Calculations on a Zn atom (neighbours O at 1.94, 1.97 and 2.06 Å; nearest metal Zn at 3.19 Å; 1.72 Å from the defect) at an O vacancy (charge +2; the missing O was bonded to 3 In and 1 Zn; nearest metals Zn at 1.7 Å, In at 2.2 Å, In at 2.3 Å, Ga at 3.1 Å and Ga at 3.3 Å) in amorphous InGaZnO4 with HSE06 on r2SCAN geometries (remark: such values missed their lab check; a learned potential made the glass; includes a lasting rearrangement of the glass) yield a C_Q (e²qQ/h) of ⁶⁷Zn of 40.4 MHz and an electric-field-gradient (EFG) asymmetry η of 0.62.